First-principles data

Ge45Se55 glass; r2SCAN+rVV10 (remark: a learned potential made the glass); density ρ: 4.620 g/cc; E: 24.7 GPa; average CN: 2.89; average bond length d_avg: 2.466 Å; energy of formation from the elements: -0.150 eV per atom
Si0.63Y0.37O0.815N0.667 glass; r2SCAN+rVV10 (remark: a learned potential made the glass); density ρ: 3.858 g/cc; E: 133 GPa; ⟨CN_cation⟩: 4.85; average bond length d_avg: 2.016 Å; energy of formation from the elements: -2.42 eV per atom
amorphous Zr58Si23Ti19 oxide; r2SCAN+rVV10 (remark: a learned potential made the glass); density ρ: 4.441 g/cc; E: 120 GPa; ⟨CN_cation⟩: 5.67; average bond length d_avg: 2.014 Å; energy of formation from the elements: -3.41 eV per atom
W67Y33 glass; r²SCAN (remark: a learned potential made the glass); density ρ: 11.92 g/cc; average CN: 12.4; average bond length d_avg: 3.095 Å; energy of formation from the elements: 0.431 eV per atom
amorphous Ta93Lu7 oxide; r2SCAN+rVV10 (remark: a learned potential made the glass); density ρ: 7.652 g/cc; E: 93.3 GPa; ⟨CN_cation⟩: 5.73; average bond length d_avg: 1.984 Å; energy of formation from the elements: -3.07 eV per atom
56.2Al2O3-20.3SiO2-12.5TiO2-10.9HfO2 glass (mol%); r2SCAN+rVV10 (remark: a learned potential made the glass); density ρ: 3.728 g/cc; E: 149 GPa; ⟨CN_cation⟩: 4.77; average bond length d_avg: 1.833 Å; energy of formation from the elements: -3.22 eV per atom
52Ta2O5-26Ga2O3-22Bi2O3 glass (mol%); r2SCAN+rVV10 (remark: a learned potential made the glass); density ρ: 7.343 g/cc; E: 74.2 GPa; ⟨CN_cation⟩: 5.32; average bond length d_avg: 2.024 Å; energy of formation from the elements: -2.50 eV per atom
36.1Al2O3-49TiO2-15SiO2 glass (mol%); r2SCAN+rVV10 (remark: a learned potential made the glass); density ρ: 3.357 g/cc; E: 135 GPa; ⟨CN_cation⟩: 4.90; average bond length d_avg: 1.847 Å; energy of formation from the elements: -3.21 eV per atom